DFT results

We ran RPBE on r2SCAN geometries on amorphous Ti47N33O20 with one Ti atom replaced by Mg (mean across local environments, one per site) (remark: not checked against measurements; a learned potential made the glass; sites were chosen for an easy hop of the host's atom) and found that its solute–vacancy binding energy for an adjacent Ti vacancy (positive = attraction) is 0.11 eV and its vacancy-mechanism activation energy referenced to Ti self-diffusion, ΔEm − Eb with Eb positive for attraction is -0.72 eV.
When amorphous TiSi with one Ti atom replaced by Y (mean across local environments, one per site) is calculated with PBEsol on r2SCAN geometries (remark: not checked against measurements; a learned potential made the glass; sites were chosen for an easy hop of the host's atom), the solute–vacancy binding energy for an adjacent Ti vacancy (positive = attraction) is 0.51 eV.
We ran r²SCAN on amorphous Ti47N33O20 with one Ti atom replaced by Ge (mean across local environments, one per site) (remark: not checked against measurements; a learned potential made the glass; some hops don't start from their lowest state; sites were chosen for an easy hop of the host's atom) and found that its solute–vacancy binding energy for an adjacent Ti vacancy (positive = attraction) is 0.18 eV, its migration barrier into a neighboring Ti vacancy is 0.56 eV and its vacancy-mechanism activation energy referenced to Ti self-diffusion, ΔEm − Eb with Eb positive for attraction is -0.55 eV.
We ran r²SCAN on amorphous Ti42C17N41 with one Ti atom replaced by Na (mean across local environments, one per site) (remark: not checked against measurements; a learned potential made the glass; only 1 site gave a value; sites were chosen for an easy hop of the host's atom) and found that its solute–vacancy binding energy for an adjacent Ti vacancy (positive = attraction) is -0.23 eV.
When amorphous Ti47N33O20 with one Ti atom replaced by Ru (mean across local environments, one per site) is calculated with PBEsol on r2SCAN geometries (remark: not checked against measurements; a learned potential made the glass; sites were chosen for an easy hop of the host's atom), the solute–vacancy binding energy for an adjacent Ti vacancy (positive = attraction) is -0.26 eV and the vacancy-mechanism activation energy referenced to Ti self-diffusion, ΔEm − Eb with Eb positive for attraction is 0.12 eV.
We ran RPBE on r2SCAN geometries on substitutional vanadium on an titanium site in a-TiB2 (mean across local environments, one per site) (remark: not checked against measurements; a learned potential made the glass; sites were chosen for an easy hop of the host's atom) and found that its solute–vacancy binding energy for an adjacent Ti vacancy (positive = attraction) is -0.07 eV, its migration barrier into a neighboring Ti vacancy is 1.95 eV and its vacancy-mechanism activation energy referenced to Ti self-diffusion, ΔEm − Eb with Eb positive for attraction is 0.34 eV.